DFT results

[DFT-r2SCAN] interstitial O near the interface of amorphous HfO2 on amorphous In2O3, 1.4 Å into the amorphous In2O3 from interface 1, bonded to 2 In + 1 O at charge +2, bonded to 4 In at charge -2 (remark: one site in one model; the glass itself may hold the carrier; not converged with the cell's size; the same calculation in HSE06 missed its lab check): transition level above valence band of amorphous In2O3 (0/-2) = 0.87 eV